Tl6SBr4 (P4/mnc), Pb substituting for Tl (site 1 of 2), 1 in 24 | MS1 (remark: doubtful) | total magnetic moment per cell: 0.496 μ_B | largest local magnetic moment (spin contribution): 0.049 μ_B
La5Co2Te (No. 69) | DFT (PBEsol) | a-axis lattice constant: 11.12 angstrom | length of lattice vector b: 11.16 angstrom | cell parameter along the c axis: 13.52 angstrom
Mg3Ir2PdIn3(10-10) (No. 189), slab thickness = 19.9 Å | DFT (r2SCAN) | mean NN distance: 2.730 angstrom | z_max − z_min of the slab's atomic positions: 18.35 angstrom | minimum distance between any two atoms: 2.641 angstrom
TaRh5Ga4 (No. 123), point defect Ta(Ga)^0 (site 1 of 2), 40-atom host supercell | DFT (PBEsol) | DOS near EF (about ±0.4 eV): 0.412 states/eV per atom
CuGeO3, neutral Ge vacancy in a sheet, 30-atom cell | GAM (remark: not the ground state) | total magnetic moment per cell: 2 μ_B | largest local magnetic moment (spin contribution): 0.477 μ_B
Pb3SSeTe (No. 11) | sX-LDA | theoretical Eg: 1.16 eV
Y2ScNiCu2Al3 (Amm2), Pd substituting for Cu, 1 in 8 | DFT (r2SCAN) | DOS near EF (about ±0.4 eV): 0.670 states/eV per atom
Cs2PdBi2(0 1 0) (No. 63), slab thickness = 15.1 Å | PET-OMat-S (machine-learned potential) | E_surf: 0.09 J/m²
InAl2BAs4(11-20) (No. 160), slab thickness = 9.8 Å | PET-OMAD-S (machine-learned potential) | E_surf: 0.44 J/m²
YPd2Zn4(1 0 0) (No. 136), slab thickness = 3.7 Å | HISS | electron work function: 3.76 eV
CaMgIn (No. 157), point defect Ar(i)^0, 27-atom cell, μi = μi(pure element) | hybrid DFT (HSE06) (remark: doubtful: it includes the strain energy of another functional's geometry) | defect formation energy: 3.73 eV
V12AuGa3 (Pmmm), neutral V vacancy (site 3 of 5), 32-atom cell, from the pure elements | PET-OMat-S (machine-learned potential) | defect formation energy: 2.00 eV
PtPdTe3Se (No. 156) | HSE06+D3(BJ) (remark: doubtful: it includes the strain energy of another functional's geometry) | ΔEf: -0.43 eV atom⁻¹
In7P4As3 (No. 160), point defect Ru(In) (site 1 of 7), 1 in every 21 substituted | hybrid DFT (HSE06) (remark: doubtful) | theoretical largest spacing between adjacent energy levels near the Fermi level: 0.309 eV | total magnetic moment per cell: 1 μ_B | largest local magnetic moment (spin contribution): 0.582 μ_B
CoPt2Cu4(0 1 0) (No. 71), slab thickness = 9.0 Å | DFT (r2SCAN) | electron work function: 4.91 eV
In2GaP3 (No. 4), point defect Zn(Ga), 1 in every 4 substituted | hybrid DFT (HSE06) (remark: doubtful: it includes the strain energy of another functional's geometry) | ΔE_sub: 1.27 eV
AgAl3(1 0 0) (No. 129), slab thickness = 7.2 Å | hybrid DFT (HSE06) | electron work function: 4.03 eV
Cr4Ru8BeSn3 (No. 221) | DFT (LDA) (remark: not the ground state) | bulk modulus K: 258 GPa
Cu3AsS4 (I-42m), Rh substituting for As, 1 in 4 | PET-OMat-S (machine-learned potential) | ΔE_sub: -0.09 eV
Au4ZnGe (No. 70) | rev-vdW-DF2 | DOS near EF (about ±0.4 eV): 0.368 states/eV per atom
IrCo2Ni, (11-20) film, about 8 Å thick, with Pt for the outermost Co | TM (remark: doubtful: the cells may differ in a second way, such as a distortion that only some of them made, so their differences needn't come from the stated change) | electron work function: 4.83 eV
WPt6Ni (No. 123), point defect H(i)^0, 32-atom cell, μi = μi(pure element) | MACE-MPA-0 (machine-learned potential) | defect formation energy: 0.41 eV
Mg3IrZn8 (No. 8), point defect C(i)^0, 36-atom host supercell | hybrid DFT (HSE06) | DOS near EF (about ±0.4 eV): 0.203 states/eV per atom
In3GaAl4As8 (Pm) | MACE-MPA-0 (machine-learned potential) | Hill-averaged shear modulus GH: 26.26 GPa | Young's modulus E in the Hill approximation: 69.26 GPa | maximum phonon frequency at Γ (simulation cell): 343.2 1/cm | Poisson's ratio (Hill): 0.319 | empirical Vickers hardness estimate: 3.965 GPa | polycrystalline longitudinal sound velocity: 4.659 km s⁻¹